First-principles data

We ran one-shot HSE06 on r2SCAN+rVV10 orbitals and geometries on a freestanding (001)-oriented antipolar Pbca HfO₂ thin film with a thickness of 6 cation layers (La in the cation layer nearest the surface, 2 La-for-Hf substitution and 1 missing O per 52 Å² cell, nothing adsorbed, axes of the 10.0 × 5.2 × 5.0 Å cell) (remark: not checked against measurements; the k-mesh can miss a band edge) and found that its ionization energy of the surface near the dopants is 5.43 eV, its ionization energy (IE) on the side opposite the dopants is 7.84 eV, its electron affinity χ on the dopant side is 1.09 eV, its surface electron affinity on the side of the slab furthest from the dopant atoms is 3.49 eV and its computed energy band gap (counting any surface states) is 4.35 eV.
We ran r2SCAN-D4//ωB97X-D3(BJ) on the pre-reactive complex for the oxidative addition reaction Ru(CO)₃ + HBr → RuHBr(CO)₃ in the gas phase (2S+1 = 1) (remark: not checked against measurements) and found that its ΔH_298 with respect to the isolated reactants is -79.0 kJ/mol.